Calculated properties

DFT (PBE) run on Ba2SrSn3O9 (P-3m1) finished: formation energy = -2.2 eV/atom
DFT (PBEsol) run on Sn6GeSi3 (Cm) finished: formation energy = 0.1 eV/atom
DFT (PBEsol) run on CoCuGe2 (Pnnm) finished: formation energy = -0.1 eV/atom
SevenNet-l3i5 (machine-learned potential) run on HfZrSe4 (P2_1/m) finished: formation energy = -1.3 eV/atom